Simulation summary

Formula, Case, Method, Remark, Result
pristine W(110), "MoCl5 adsorbed on a full inhibitor layer of octylphosphonic acid (bound by OctPO3H2 → PC8H18O3* + ½ H2; 5.4 per nm²), 1.48 nm² surface unit cell, gas-phase pressure of 10 Pa", transition-state theory on r2SCAN+rVV10, "not checked against measurements; each molecule is taken to wait as the bound ion; the adsorbed precursor is ionized, so this holds only at about one per cell; with estimated vibrations", "log10 θ_mol,eq (fractional, non-reactive) at 400 °C -1.1"
amorphous HfO2 surface bearing 6.7 OH groups per nm², "reaction O-H* + HfCp(NMe2)3 → O-Hf(C5H5)(NMe2)2* + HNMe2 (HfCp(NMe2)3 = (cyclopentadienyl)tris(dimethylamido)hafnium) at a full inhibitor layer of octylphosphonic acid (bound by OctPO3H2 + OH* → PC8H17O3* + H* + H2O; 5.0 per nm²), less one molecule per cell,, 1.19 nm² surface unit cell, gas-phase pressure of 10 Pa", transition-state theory on rev-vdW-DF2//r2SCAN+rVV10, "not checked against measurements; from a constrained structure, not a true saddle; one patch of a glass that a learned potential made; the final products' energy is unknown; the reference layer relaxed to a lower form; with estimated vibrations", "log10(net TOF / s⁻¹) at 150 °C, without competing reactions -93.9; log10(net TOF / s⁻¹) at 250 °C, without competing reactions -77.3; log10(net TOF / s⁻¹) at 350 °C, without competing reactions -66.0"